DFT results

Compound  Space group  Theory  κ_lat along the a axis at 300 K from the phonon Boltzmann equation in r2SCAN [W/(m K)]  κ_lat,b (300 K, BTE, r2SCAN) [W/(m K)]  r2SCAN BTE lattice thermal conductivity along c at 300 K [W/(m K)]  r2SCAN BTE mean free path Λ50 at 50% thermal conductivity accumulation at 300 K [nm]  Isotropic average of the lattice thermal conductivity tensor at 300 K without isotopic disorder (phonon Boltzmann equation, r2SCAN meta-GGA) [W/(m K)]  Four-phonon contribution to the total scattering rate of heat-carrying phonons at 300 K (BTE, r2SCAN) [%]
O4Y2  C2/m  r²SCAN  18.07  18.31  15.87  42.5  17.52  3.0